First-principles data

r²SCAN+rVV10 predicts that ordered Mg0.5Zn0.5Se (P-4m2) has an average volume per atom of 24.2 Å3/atom.

r²SCAN+rVV10 predicts that Ca4Cu3Ga (Pmm2) has a mass density of 3.64 g/cc, an energy relative to competing phases of 35 meV atom⁻¹, a cohesive energy (E_coh) of 3.21 eV atom⁻¹ and a density of states at the Fermi level of 0.61 per eV per atom.

OFR2 gives TiNb4C4 (I4/m) a net magnetization of 0.00 μB/atom.

HSE06 predicts that In2BiSe (P21/c) has a calculated smallest direct gap of 0.06 eV.

Meep, on r²SCAN+U with the gap of HSE06 predicts that Cu5Cr2O10 (P-1) has a wire-grid PER at 193 nm of 33.3 dB and an optical transmission through the wire-grid polarizer (WGP) at 193 nm of 30 %.

phonons alone in r²SCAN, at 300 K predicts that NiIrSi (Pnma) has an electron mean free path λ at 300 K (r2SCAN) of 3.8 nm.

strained cells' levels (r²SCAN, without spin-orbit coupling) predicts that ordered Ge0.125Si0.875O2 (Immm) has an electron deformation potential of 14.8 eV.

Boltzmann equation in r²SCAN predicts that gadolinium indate (P63cm) has an off-diagonal fraction κ_OD/κ_L at 300 K (BTE, r2SCAN) of 4.44 % and an average relative linewidth ⟨Γ/ω⟩ at 300 K from the r2SCAN phonon Boltzmann equation of 1.93 %.